DFT (PBEsol) predicts that a substitutional Zn impurity at the B site (next to 3 As and 1 P) in B<sub>4</sub>NP<sub>2</sub>As in Cm (1/16 substitution) has a DOS within ~0.4 eV of E<sub>F</sub> of 0.073 states/eV per atom. HISS predicts that Y<sub>2</sub>BiO<sub>2</sub> in I4/mmm has a DOS within ~0.4 eV of E<sub>F</sub> of 0.102 states/eV per atom.